TiNb5C4 (C2/m)
functional: r²SCAN
mean Bader charge on titanium atoms: 1.75 e
mean Bader charge on niobium atoms: 1.16 e
mean Bader charge on carbon atoms: -1.89 e

UPuN2 (R-3m)
functional: r²SCAN
bulk resistivity times mean free path along the axis where the product is largest: 19.2 ×10⁻¹⁶ Ω m²
spin polarization P of the electric current: -41 %

C8H20BiCuI5N (P-1)
functional: r2SCAN+rVV10
n(I 5p) per atom summed over filled states: 5.4
DOS-weighted average of E − E_VBM over occupied I 5p states: -2.19 eV

V2W2Al (C2/m)
functional: r²SCAN
n(V 3d) per atom summed over filled states: 3.9
occupied V 3d band centre relative to E_F: -1.48 eV
n(W 5d) per atom summed over filled states: 5.0
occupied W 5d band centre relative to E_F: -2.70 eV
n(Al 3p) per atom summed over filled states: 2.5
occupied Al 3p band centre relative to E_F: -3.31 eV

Tm3AuO6 (P-1)
functional: r²SCAN
electron effective mass m_e* (9° off the b-axis): 1.1 mₑ
conduction-band effective mass at 23° from [101]: 3.2 mₑ
conduction-band effective mass at 17° from [10−1]: 6.7 mₑ

BaRh2B2N (I4/mmm)
functional: r²SCAN
reflectance trough wavelength: 650 nm
reflectance R(λ_dip): 40 %

Ba3SrZn (P21/m)
functional: r²SCAN
relative change in magnetic moment per unit volumetric strain, (dM/M)/(dV/V): 0.30
bulk modulus under hydrostatic loading: 11.0 GPa

Na2TiV2O6 (C2/m)
functional: HSE06
computed smallest direct gap: 2.41 eV

α-lead tin fluoride
functional: r2SCAN+rVV10
pressure derivative of the band gap: -127 meV/GPa
computed band gap volume deformation potential: 4.39 eV
computed V(∂E_g^dir/∂V): 1.80 eV
bulk modulus under hydrostatic loading: 34.6 GPa

In2CrSnCl6 (P-1)
functional: r2SCAN+U+rVV10 shifted to the HSE06 gap
zero-frequency electronic refractive index: 2.07
ε_∞: 4.29
589 nm refractive index: 2.16
long-wavelength Δn: 0.040
birefringence at 589 nm: 0.051
direct absorption edge (α = 1 μm⁻¹): 2.65 eV

LaZrTi (P4/nmm)
functional: r²SCAN
unsigned quadrupole coupling constant (QCC) of Zr: 7.95 MHz
highest-frequency Zr NQR line: 2.39 MHz
principal component of the electric field gradient at the titanium site: 3.00 ×10²¹ V/m²
Ti-site field-gradient asymmetry parameter: 0.00
unsigned quadrupole coupling constant (QCC) of Ti: 17.9 MHz
highest-frequency Ti NQR line: 3.84 MHz

KNiInF6 (P-31c)
functional: HSE06
size of the largest magnetic moment inside any nickel atomic sphere: 1.76 Bohr magnetons

Sr2MgCuZn2 (Ibam)
functional: r²SCAN
mean Bader charge on strontium atoms: 1.25 e
mean Bader charge on magnesium atoms: 1.15 e
mean Bader charge on copper atoms: -0.58 e
mean Bader charge on zinc atoms: -1.53 e

Ca2Pd3P (R-3m)
functional: r²SCAN
calcium 3d density of states at the Fermi energy per eV per calcium atom: 0.42
palladium 4d density of states at the Fermi energy per eV per palladium atom: 0.18
phosphorus 3p density of states at the Fermi energy per eV per phosphorus atom: 0.27

YBiOSe2 (P4/nmm)
functional: r2SCAN+rVV10
n(Y 4d) per atom summed over filled states: 1.3
DOS-weighted average of E − E_VBM over occupied Y 4d states: -3.36 eV
n(Bi 6s) per atom summed over filled states: 1.9
DOS-weighted average of E − E_VBM over occupied Bi 6s states: -10.52 eV
n(Bi 6p) per atom summed over filled states: 2.0
DOS-weighted average of E − E_VBM over occupied Bi 6p states: -3.48 eV

Pt2Cu5 (C2/m)
functional: r²SCAN
small-sphere absorption in water over the 400–700 nm range: 19 μm²/μm³
small-sphere absorption in water over the 700–1350 nm range: 4.3 μm²/μm³

CsGa2H3P2O10 (P21/c)
functional: r²SCAN
unsigned quadrupole coupling constant (QCC) of Ga: 21.2 MHz
highest-frequency Ga NQR line: 11.4 MHz
principal component of the electric field gradient at the phosphorus site: 2.17 ×10²¹ V/m²
P-site field-gradient asymmetry parameter: 0.38

SrZnCr(PO4)2 (P-1)
functional: HSE06
computed energy band gap: 3.66 eV

Cu2ZnO3 (Pmmn)
functional: r2SCAN+U
net magnetic moment μ: 0.00 μ_B/atom

SrCuIn3 (I4mm)
functional: r²SCAN
computed energy band gap: 0.00 eV

RbKSr2Bi2 (P4mm)
functional: HSE06
computed energy band gap: 1.21 eV

SrZnBe2F8 (C2/m)
functional: r²SCAN
m*_h,b: 11 mₑ
hole effective mass along the a axis: 25 mₑ

Ca2AgO2(AsO4) (Cmc21)
functional: r²SCAN
bulk modulus K: 52 GPa

LiPd(IO3)4 (P-1)
functional: r2SCAN+rVV10
Bader volume averaged over Li sites: 2.9 Å3
Bader volume averaged over Pd sites: 12.5 Å3
Bader volume averaged over I sites: 15.8 Å3
Bader volume averaged over O sites: 14.4 Å3